Computed values

beta-N4Si3, O interstitial defect, spin magnetic moments of 1 and 0 μB in charge states -1 and -2, respectively; r2SCAN + one-dimensional multiphonon theory with HSE06 coupling (remark: one charge is never the lowest (negative U); the carrier changes its orbital on the way; one vibration describes it poorly; from an extrapolated curve; near or past the s-wave limit, so it only shows fast capture; such values missed their lab check badly, and real capture can be far faster); direct multiphonon capture cross-section at 300 K (hole capture at charge -2): 3.8e-14 cm²
cubic In2O3, Cu substitutional on In, 6-fold O-coordinated In site, mean distance 2.19 Å, total magnetic moment 2 μB for q = 0 and 1 μB for q = -1, metastable configuration for q = 0; r2SCAN + one-dimensional multiphonon theory with HSE06 coupling (remark: the host also self-traps holes; from an extrapolated curve; other routes probably dominate; near or past the s-wave limit, so it only shows fast capture; such values missed their lab check badly, and real capture can be far faster); direct multiphonon capture cross-section at 300 K (hole capture at charge -1): 4.9e-15 cm²